First-principles data

Task: estimate the DFT-PBEsol result for a (10-11)-oriented film of AlP3 (aluminum phosphide) (about 10 Å thick, with Ga for the outermost Al).
Answer: electron affinity 4.62 eV

Q: What does HISS give for the neutral Au vacancy (site 2 of 3) in MnAu7 intermetallic (space group I4/mmm, tetragonal) (32-atom cell)?
A: The mean density of states in a window of roughly ±0.4 eV centred on EF is 0.244 states/eV per atom, the cell spin magnetic moment is 0.091 μB and the max. atomic spin moment ms is 4.691 μB.

Task: estimate the optB88-vdW result for a (010) slab of IrIn2BiO8 (iridium indium bismuth oxide) (space group Cmmm, orthorhombic) (3.5 Å film) (remark: not the ground state).
Answer: valence band maximum below the vacuum level 5.86 eV

Q: What does DFT-PBEsol give for the neutral Ba vacancy in Ba2Ti5O9 (barium titanium oxide) (space group P4/mmm, tetragonal) (32-atom cell, from the pure elements)?
A: The E_form is 4.70 eV.

Q: What does DFT-PBEsol give for the (100) surface of Ta6Nb (space group C2/m) (10.3 Å film)?
A: The work function φ is 4.18 eV.

Task: estimate the DFT-r2SCAN result for Co substituting for Pt in damiaoite (PtIn2) (1 in 8).
Answer: unit-cell edge length a 6.375 angstrom, mean distance between the dopant and its 8 nearest neighbours 2.666 angstrom and atomic volume change ΔΩ/Ω0 -1.377 %

Q: What does DFT-HSE06 give for the neutral S self-interstitial in KCu4S3 (potassium copper sulfide) (space group P4/mmm, tetragonal) (32-atom cell, from the pure elements) (remark: doubtful: it includes the strain energy of another functional's geometry)?
A: The E_form is 1.88 eV.

Q: What does SOGGA give for a neutral Co antisite on the Sn site (6-fold site) in Co3Sn2 intermetallic (space group R-3m, rhombohedral) (30-atom cell, Co-rich) (remark: doubtful: it includes the strain energy of another functional's geometry)?
A: The E_form is 1.96 eV.

Q: What does DFT-PBEsol give for Ca2CoWO6 (calcium cobalt tungsten oxide) (space group Fm-3m, cubic) (remark: doubtful: the cell isn't fully relaxed)?
A: The net magnetic moment μ is 0.10 μB/atom.

Q: What does DFT-HSE06 give for MgCd2Hg2Te5 (magnesium cadmium mercury telluride) (space group Imm2, orthorhombic)?
A: The unit-cell edge length a is 4.636 angstrom, the b lattice parameter is 4.636 angstrom, the unit-cell edge length c is 32.59 angstrom, the volumetric mass density is 6.109 g/cm^3, the mean NN distance is 2.828 angstrom and the minimum nearest-neighbour distance is 2.800 angstrom.

Task: estimate the DFT-HSE06 result for Au substituting for Sn in RuSn2 (space group I4/mcm) (1 in 16).
Answer: energy of substitution 1.01 eV

Task: estimate the DFT-HSE06 result for the (110) surface of TiAu3Zn2 (space group P4/mmm) (8.6 Å film).
Answer: calculated electronic band gap 0.00 eV

Q: What does DFT-r2SCAN give for a (0001) slab of La2Pd6Al intermetallic (space group R-3m, rhombohedral) (5.8 Å film)?
A: The γ_surf is 0.99 J/m^2.

Task: estimate the evGW0@r²SCAN result for Cs4K4Te3Se (space group I4mm, tetragonal).
Answer: calculated electronic band gap 3.29 eV

Q: What does MVS give for a (110) slab of Sc6Se5 (scandium selenide) (space group C2/m, monoclinic) (10.8 Å film)?
A: The mean density of states in a window of roughly ±0.2 eV centred on EF is 0.656 states/eV per atom.

Q: What does PBEsol+SOC give for Co3Si (cobalt silicide) (space group Pmmn, orthorhombic)?
A: The net magnetic moment μ is 0.75 μB/atom.